DFT results

Compound; Space group; Case; Theory; Unit cell dimension a [Å]; Unit-cell parameter b [Å]; Lattice parameter c [Å]; Density [g/cm^3]; Nearest-neighbor distance averaged over all atoms [Å]; Shortest O–neighbor distance in the first coordination shell [Å]
W2MoO9; #65; +3% isotropic strain within the (001) plane; DFT-PBEsol; 7.629; 13.18; 3.790; 5.295; 1.921; 1.895